Calculated properties

- tetragonal HfZrAg (P4/nmm), Zn atom occupying an Ag lattice site (Zn(Ag)), 1 in 8: GGA-PBEsol DOS near E_F (about ±0.4 eV) 0.880 states/eV per atom